Calculations on TiVMo2O6 [R3] (+2% uniaxial strain along [0001], other dimensions held) with DFT-HSE06 (remark: doubtful) yield a calculated band-gap energy of 0.00 eV.